Task: estimate the PBE+rVV10L result for Pb incorporated on the In sublattice in ordered InSb₀.₇₅As₀.₂₅ in P-43m, No. 215 (1/16 substitution) (remark: doubtful).
Answer: net μ_spin per cell 0.246 μ_B and largest local spin magnetic moment μ_spin 0.026 μ_B